formula; space group; functional; result
L12 Pd₃Pt; No. 221; PBE; "density 13.93 g/cm³; mean distance to the nearest neighbour 2.788 Å; lattice constant a 3.943 Å; mean distance from Pt to its 12 nearest neighbours 2.788 Å; mean distance from Pd to its 12 nearest neighbours 2.788 Å"
NiPt3Pd2Au2; Fmm2; PBE; "density 16.57 g/cm³; mean distance to the nearest neighbour 2.739 Å; lattice constant a 5.535 Å; lattice constant b 9.395 Å; lattice constant c 9.638 Å; mean distance from Pt to its 12 nearest neighbours 2.813 Å"
triclinic ScInSiGeO₇; No. 1; PBEsol; "density 4.607 g/cm³; mean distance to the nearest neighbour 1.757 Å; lattice constant a 4.829 Å; lattice constant b 5.437 Å; lattice constant c 5.441 Å; mean distance from Si to its 4 nearest neighbours 1.642 Å"
orthorhombic Sn₄Si₃GeO₁₆; No. 71; PBEsol; "density 6.061 g/cm³; mean distance to the nearest neighbour 1.851 Å; lattice constant a 6.318 Å; lattice constant b 6.462 Å; lattice constant c 11.91 Å; mean distance from Ge to its 6 nearest neighbours 1.918 Å"